Simulation summary

The (100) surface of YNiO3 in Pnma (5.5 Å film) was studied in DFT (PBEsol), where its largest atomic spin magnetic moment equals 0.646 μ_B.
Zinc on the cobalt site in rhombohedral CoOsF₆ in R-3 (1 in 4) was studied in DFT (r2SCAN), where its largest atomic spin magnetic moment equals 2.705 μ_B.
Within hybrid DFT (HSE06), rhombohedral Mn₃NiSe₆ in R-3 (remark: doubtful) is found to have a largest atomic spin magnetic moment of 3.896 μ_B.
Within SCAN+rVV10, the rhombohedral MgVN₂(11-20) surface in R-3m (4.3 Å film) is found to have a largest atomic spin magnetic moment of 0.788 μ_B.